First-principles data

1. SiP<sub>2</sub>O<sub>7</sub> (space group #14), neutral O-site vacancy (site 3 of 4), 40-atom cell, from the pure elements: r²SCAN+D3(BJ)-ATM formation energy 4.83 eV
2. Ru<sub>3</sub>Ir (space group #194), Cu incorporated on the Ru sublattice, 1 in 18: DFT (r2SCAN) average DOS within approximately ±0.4 eV of the Fermi level 0.846 states/eV per atom
3. Ti<sub>2</sub>InN (space group #160): r²SCAN+SOC average DOS within approximately ±0.2 eV of the Fermi level 0.533 states/eV per atom, average Fermi velocity 2.999 10⁵ m/s
4. ScVPd<sub>14</sub> (space group #123), neutral Pd-site vacancy (site 1 of 5), 32-atom cell: DFT (PBEsol) average DOS within approximately ±0.4 eV of the Fermi level 1.169 states/eV per atom, DOS spin polarization near E<sub>F</sub> 7.17 %, total spin moment per cell 1.655 μB, highest spin magnetic moment among all atomic sites 0.784 μB
5. SrY<sub>2</sub>Ni<sub>4</sub>Ga<sub>2</sub> (space group #12), neutral Ni-site vacancy (9-fold site), 27-atom cell: r²SCAN+rVV10 average DOS within approximately ±0.4 eV of the Fermi level 0.630 states/eV per atom
6. CoCN2 (space group P63/mmc), neutral N-on-C antisite, 32-atom cell: DFT (r2SCAN) average DOS within approximately ±0.4 eV of the Fermi level 0.318 states/eV per atom
7. YbNi<sub>2</sub>Si<sub>2</sub> (space group #139), neutral Si-site vacancy, 25-atom cell: hybrid DFT (HSE06) average DOS within approximately ±0.4 eV of the Fermi level 0.512 states/eV per atom
8. Hf<sub>2</sub>Ti<sub>2</sub>SnS<sub>10</sub>, 2D sheet: DFT (r2SCAN) unit cell dimension a 3.571 angstrom, unit cell dimension b 31.10 angstrom, z<sub>max</sub> − z<sub>min</sub> of the atomic positions 2.998 angstrom